DFT results

Task: estimate the ωB97M-V//ωB97X-D3(BJ) result for the gas-phase reaction MoCl5 + cyclo[OSiH2OSiH2OSiH2OSiH2] → Mo(OSiH2OSiH2OSiH2OSiH2Cl)Cl4 (second reactant: a molecular model of a siloxane ring of four Si; surface modeled: silica).
Answer: Eckart-barrier tunneling enhancement factor at the highest saddle point at 100 °C 1, Eckart-barrier tunneling enhancement factor at the highest saddle point at 200 °C 1, Eckart-barrier tunneling enhancement factor at the highest saddle point at 300 °C 1 and Eckart-barrier tunneling enhancement factor at the highest saddle point at 400 °C 1

Q: What does transition-state theory on optB88-vdW//r2SCAN+rVV10 give for H2 adsorbed on methylated amorphous SiO2 (a model of SiOCH), with 2.8 Si-CH3 and 1.4 OH per nm², carrying the product of O-H* + MoOCl4 → O-MoOCl3* + HCl (1.45 nm² cell, gas at 10 Pa) (remark: not checked against measurements; one patch of a glass that a learned potential made; the reference surface relaxed to a lower form; the slab may have a lower form)?
A: The log10 θ_eq of the intact molecule at 250 °C, neglecting reactions is -7.0.

Task: estimate the HSE06 result for Ti on Hf's site next to interstitial H in monoclinic HfO2 (P21/c) (in its lowest form at each charge) (remark: not checked against measurements).
Answer: Ω_rel for q = +1 with E_F at the valence-band maximum -3.1 Å^3, relaxation volume for q = +1, E_F at the CBM -3.1 Å^3, slope of defect formation energy vs. (001) biaxial tensile strain, charge state +1, Fermi level at VBM 91 meV/% and linear coefficient of E_f(ε) for uniaxial stress in the [100] direction, ε > 0 in tension, charge state +1, ε_F at the VBM 45 meV/%

Q: What does DLPNO-CCSD(T)/CBS//B3LYP-D4 plus ωB97M-V/SMD solvation with no outer waters give for the aqueous equilibrium [NbO(OH)3(H2O)2] + H2O2 ⇌ [NbO(O2)(OH)(H2O)3] + H2O (ligand, in any protonation state: peroxide) (remark: not checked against measurements, and ωB97M-V/SMD's mean absolute error on binding constants is 8.1 log units)?
A: The base-10 logarithm of the equilibrium constant at 25 °C is 5.6.

Task: estimate the r2SCAN+rVV10 result for the reaction RuCp2 → C10H9Ru* + H* (by C-H scission; RuCp2 = bis(cyclopentadienyl)ruthenium) on TiN(111), with a full layer of O in the places of the next N, and H on one O in three (0.93 nm² cell).
Answer: length of the new H-O bond in the product 0.98 Å and length of the new C-O bond in the product 1.36 Å

Task: estimate the r2SCAN result for an O atom (bonded to 1 In, 1 Ga and 1 Zn; 3.59 Å from the defect) at interstitial H (charge -1; as a hydroxyl; nearest metals Ga at 2.5 Å, In at 2.6 Å, Zn at 2.8 Å, In at 3.0 Å and In at 3.1 Å) in low-density a-InGaZnO₄ model with ρ = 5.24 g·cm⁻³ (remark: not checked against measurements; a learned potential made the glass; metals trap two of the electrons, and in HSE06 such forms are almost never as stable as charge +1; without the cell's charged background, about 0.2 eV higher per unit of positive charge; with the core hole its sign may differ).
Answer: O 1s BE shift (initial state only) vs. mean O BE of the defect-free film 0.01 eV and O 1s binding energy shift without final-state effects, relative to the same atom in the absence of the defect 0.10 eV

Q: What does r2SCAN-D4//ωB97X-D3(BJ) give for the gas-phase dissociative ionization e⁻ + tBu-amd → (CH3)3CNCNC(CH3)3⁺ + CH3 + 2 e⁻ (parent molecule: the neutral radical of the N,N'-di-tert-butylacetamidinato ligand) (remark: not checked against measurements)?
A: The E_th (thermochemical, 0 K) is 8.47 eV.

Task: estimate the optB88-vdW//rev-vdW-DF2 result for the reaction RhCp(CO)2* + H* → Rh(CO)2* + CpH* on Al/Rh-terminated RhAl(110) (remark: the same calculation in rev-vdW-DF2 missed its lab check; the saddle has no imaginary mode on a rigid slab; the saddle is only one stage's, and another may be higher; the barrier may be too low, as DFT didn't follow the whole path; DFT didn't follow the whole path).
Answer: activation energy E_a (reference: reactants adsorbed separately) 0.99 eV

Q: What does r2SCAN+rVV10//rev-vdW-DF2 give for the reaction RhCl(CO)2* → Rh(CO)2* + Cl* on Rh(111) (remark: the same calculation in rev-vdW-DF2 missed its lab check; the slab's lower magnetic state isn't used)?
A: The activation energy from the adsorbed reactant is 0.25 eV and the E_TS relative to the gas-phase reactant is -3.88 eV.

Q: What does PBE0-D3(BJ) give for the gas-phase reaction YCp2(NiPr2) → YCp2 + NiPr2 (remark: not checked against measurements)?
A: The bond strength as the dissociation enthalpy at T = 298 K is 339.7 kJ/mol and the ΔS_rxn at 298 K and 1 bar is 209 J/(mol K).

Q: What does r2SCAN give for Sn at the Σ11 symmetric tilt grain boundary of bcc Mo with boundary plane (332) and tilt axis [11̄0] (one solute atom per 0.93 nm²) (remark: only its sign was checked against measurements)?
A: The change in Griffith work of interfacial separation per solute atom (Rice-Wang, negative if embrittling), solute at the energetically preferred site on either fracture surface is -1.92 eV and the work of separation with solute minus that without, per area (solute at the most stable site of either fracture surface) is -0.33 J/m2.

Task: estimate the PBEsol (partly with r2SCAN force constants) + T-matrix and Boltzmann transport result for La on Si's site in 3C-SiC (F-43m) (charge -1, no free-carrier scattering, 1e20 defects/cm³) (remark: the same calculation in r2SCAN missed its lab check on dopants that give free carriers; the defect's scattering is probably a little low; from a small supercell, whose images affect the defect strongly).
Answer: average rate of phonon scattering by defects at 2 THz 7.2 ns⁻¹, average rate of phonon scattering by defects at 3 THz 1100 ns⁻¹, average rate of phonon scattering by defects at 4 THz 110 ns⁻¹, average rate of phonon scattering by defects at 6 THz 68 ns⁻¹, average rate of phonon scattering by defects at 8 THz 110 ns⁻¹ and average rate of phonon scattering by defects at 12 THz 89 ns⁻¹

Q: What does a collision-limit estimate on CCSD(T)//PBE0-D3(BJ) give for the gas-phase reaction Ge(NH2)2 → Ge(NH2) + NH2 (remark: not checked against measurements)?
A: The upper-bound log10 k(p→∞) at 200 °C, with k in s⁻¹ is -20.7, the upper-bound log10 k(p→∞) at 300 °C, with k in s⁻¹ is -14.0 and the upper-bound log10 k(p→∞) at 400 °C, with k in s⁻¹ is -9.4.

Task: estimate the PBEsol + spin-orbit coupling + Landauer transport result for the Σ99 (557)[1-10] symmetric tilt grain boundary in fcc Au (remark: the same calculation in r2SCAN missed its lab check; a lower structure may exist; may depend on the cell's size; the boundary changed form in its last relaxation).
Answer: RA 0.244 fΩ m², mean electron reflectivity 17.1 % and Landauer–Büttiker conductance per unit area 0.7013 ×10¹⁵ S/m²

Task: estimate the r2SCAN result for indium-doped wurtzite AlN (8.33% of cation sites) (stress-free, one quasi-random Al44In4N48 cell).
Answer: longitudinal wave velocity along the c axis at constant electric displacement 10.29 km s⁻¹

Task: estimate the r2SCAN+rVV10 result for a free-standing (010) film of 6 cation layers cut from polar orthorhombic (Pca21) Hf0.5Zr0.5O2 (polar axis c, Hf and Zr in alternate planes, with 1 HCl taken up on each face per 27 Å² cell) (remark: not checked against measurements).
Answer: mean nearest-neighbor cation–anion distance in cation layer 1 from the surface (two-face average) 2.158 Å, mean nearest-neighbor cation–anion distance in cation layer 2 from the surface (two-face average) 2.140 Å and mean nearest-neighbor cation–anion distance in cation layer 3 from the surface (two-face average) 2.142 Å

Task: estimate the transition-state theory on optB88-vdW//r2SCAN+rVV10 result for the reaction [C2H5O]* + Ru(PhEt)(Et-chd) → [C2H5O]Ru(PhEt)* + Et-chd (Ru(PhEt)(Et-chd) = (1-ethyl-1,4-cyclohexadiene)(ethylbenzene)ruthenium) at a full inhibitor layer of ethanol (bound by EtOH → C2H5O* + ½ H2; 5.7 per nm²), less one molecule per cell, on bare Ru(0001) (1.57 nm² cell, gas at 10 Pa) (remark: not checked against measurements; a spectator ligand has slipped on or left its metal; from a constrained structure, not a true saddle; the true top may be higher; with estimated vibrations).
Answer: common logarithm of the net per-site reaction rate in s⁻¹ at 150 °C, competition from other reactions ignored -27.7, common logarithm of the net per-site reaction rate in s⁻¹ at 250 °C, competition from other reactions ignored -22.7 and common logarithm of the net per-site reaction rate in s⁻¹ at 350 °C, competition from other reactions ignored -19.3

Task: estimate the ωB97M(2)//PBE0-D3(BJ) result for the gas-phase reaction Se(vinyl)2 → Se(vinyl) + vinyl (remark: not checked against measurements).
Answer: bond strength as the dissociation enthalpy at T = 298 K 307.0 kJ/mol

Task: estimate the r2SCAN+rVV10 result for a C atom (bonded to 3 H and C; one of 2 alike) of intact adsorbed HNEt2 on unpassivated silicon (100) in the p(2×2) tilted-dimer structure (coverage 0.85 per nm²).
Answer: bond length d(C-H) 1.09 Å, bonded C–C distance 1.51 Å and height above the topmost non-hydrogen atom of the adsorbate-free surface 2.7 Å

Task: estimate the ωB97M-V//ωB97X-D3(BJ) result for gaseous PMe2(OtBu) (name: (tert-butoxy)dimethylphosphine) (remark: not checked against measurements).
Answer: vertical ionisation energy (VIE) 8.28 eV and IE_ad 7.51 eV

Task: estimate the PBE0-D3(BJ) result for the gas-phase reaction Mo(NtBu)2H(NMe2) → Mo(NtBu)2 + HNMe2 (remark: not checked against measurements; a ground state's spin is unsure).
Answer: reaction enthalpy at 298 K 267.2 kJ/mol and ΔS_rxn at 298 K and 1 bar 181 J/(mol K)

Q: What does CCSD(T)//ωB97X-D3(BJ) give for dissociative electron attachment to gas-phase BiI yielding I⁻ and Bi (remark: not checked against measurements)?
A: The E_th (thermochemical, 0 K) is -1.01 eV.

Task: estimate the ωB97M-V//ωB97X-D3(BJ) result for the gas-phase ion-pair formation e⁻ + Mo(iPr)F5 → Mo(iPr)F4⁺ (as loosely held pieces) + F⁻ + e⁻ (remark: not checked against measurements; a ground state's spin is unsure; DFT may falsely share the charge between the ion's pieces).
Answer: E_th (thermochemical, 0 K) 8.42 eV

Q: What does RPBE + harmonic transition-state theory on rescaled r2SCAN geometries and vibrations give for I interstitial migration in cubic iridium (Ir) (Fm3̄m, cubic) (on the way I takes a site of Ir and pushes that atom out, under 1 bar each of HI and H2, as if the solution stayed dilute and no compound formed) (remark: not checked against measurements; the small cell strains the interstitial, raising its energy; the small cell strains the saddle, raising its energy)?
A: The common logarithm of the permeability coefficient in atoms per metre per second at 100 °C is -170.2, the common logarithm of the permeability coefficient in atoms per metre per second at 400 °C is -86.8 and the common logarithm of the permeability coefficient in atoms per metre per second at 800 °C is -48.0.

Task: estimate the transition-state theory on optB88-vdW//r2SCAN+rVV10 result for H2 adsorbed on a full inhibitor layer of benzotriazole (bound by benzotriazole + OH* → C6H4N3* + H2O; 3.6 per nm²) on a-Al₂O₃ with a surface OH coverage of 7.2 per nm² (1.11 nm² cell, gas at 10 Pa) (remark: r2SCAN+rVV10 missed its lab check on layers' densities and losses; includes a surface proton's move; one patch of a glass that a learned potential made; the slab has a lower form).
Answer: log10 θ_eq of the intact molecule at 250 °C, neglecting reactions -7.9

Q: What does DD-PBE0 on r2SCAN+rVV10 geometries give for N-doped rutile TiO₂ with 1 N replacing O and 1 interstitial H per 8 formula units (lowest arrangement found, stress-free, space group Cm) (remark: not checked against measurements)?
A: The calculated band gap E_g is 3.17 eV.

Task: estimate the HISS result for (O₂)_i in a-InZnO (In:Zn = 1:2) (remark: a learned potential made the glass; not checked against measurements, and a related check on crystals missed).
Answer: standard deviation over sites beside voids of the effective correlation energy U 0.50 eV

Task: estimate the LAK on r2SCAN geometries result for an O atom (bonded to 4 Zn; 3.65 Å from the defect) at interstitial H (charge -1; as a hydroxyl; nearest metals Zn at 2.5 Å, Zn at 2.5 Å, Zn at 2.6 Å, Zn at 2.6 Å and Zn at 3.1 Å) in a-Ga-Zn-O (cation ratio Ga:Zn = 1:5) (remark: such values missed their lab check; a learned potential made the glass; metals trap two of the electrons, and in HSE06 such forms are almost never as stable as charge +1; includes a lasting rearrangement of the glass).
Answer: ¹⁷O quadrupole coupling C_Q (eQV_zz/h) 1.77 MHz

Q: What does r2SCAN give for a Zn atom (bonded to 4 O; to 5 O without the defect; 3.90 Å from the defect) at an O vacancy holding two H (charge +2; as one H on metal and a hydroxyl; the missing O was bonded to 1 In and 3 Zn; nearest metals Zn at 1.9 Å, Zn at 1.9 Å, In at 2.4 Å, Zn at 2.5 Å and Zn at 3.0 Å) in amorphous In-Zn oxide (In:Zn = 1:3) (remark: not checked against measurements; a learned potential made the glass; without the cell's charged background, about 0.2 eV higher per unit of positive charge; with the core hole its sign may differ)?
A: The Zn 1s BE shift (initial state only) vs. mean Zn BE of the defect-free film is 0.23 eV and the Zn 1s binding energy shift without final-state effects, relative to the same atom in the absence of the defect is 0.30 eV.

Task: estimate the HSE06 result for La interstitial migration in cubic gallium arsenide (path: the lowest for long-range travel, charge +3) (remark: the same calculation in r2SCAN missed its lab check).
Answer: migration volume (positive if pressure raises the barrier) 4.8 Å^3, dE_m/dε for in-plane biaxial strain, (001) plane (ε > 0 in tension, min. over orientations) -53 meV/%, highest slope of migration energy vs. tensile biaxial strain in the (001) plane among hop orientations 31 meV/%, lowest (signed) strain coefficient of the migration energy among orientations, under uniaxial tension along [110] -33 meV/% and (∂E_m/∂ε)_max over orientations, uniaxial stress along [110], tension positive 63 meV/%

Q: What does ωB97M-V//ωB97X-D3(BJ) give for gaseous MoF3Cl⁻ (quartet, anion of: chlorotrifluoromolybdenum) (remark: the doublet is spin-contaminated, so the true gap may differ much)?
A: The electronic energy difference E(doublet) − E(quartet) is 0.41 eV.

Task: estimate the r2SCAN result for P on the Ru site at the coincidence interface between RuAl(110) and Si-terminated 3C-SiC(111) (one solute atom per 1.64 nm², matched at 13:20 surface cells, rotated by 16.1°, SiC strained by 0.8% and -1.3%) (remark: not checked against measurements; an idealized interface, with no sites tried inside the SiC; the host has moments that may be an artifact).
Answer: lowest segregation energy, referenced to a substitutional site in bulk RuAl (negative values favour segregation) -1.01 eV